Computed values

Task: estimate the r2SCAN with HSE06 band edges result for K on Al's site in Ga7AlAs8 (F-43m) (an ordered alloy).
Answer: most positive stable charge 0.00 e and lowest thermodynamically stable charge state -2 e

Q: What does r2SCAN+rVV10 with HSE06 band edges give for the Zr(Sb) defect in BiSbTe3 (P2/m) (ordered alloy) (remark: a further charge may be stable; this method missed its lab check)?
A: The most positive stable charge is 1 e and the lowest thermodynamically stable charge state is 0.00 e.

Task: estimate the DD-RSH-CAM result for the Gd(Zr) defect in ZrO2 (P4_2/nmc) (remark: this method missed its lab check).
Answer: most positive stable charge 1 e and lowest thermodynamically stable charge state -1 e

Q: What does DD-RSH-CAM give for Sn on Se's site in gamma-InSe (R3m) (on the 3a site with 3 In neighbours at a mean 2.65 Å)?
A: The most positive stable charge is 2 e.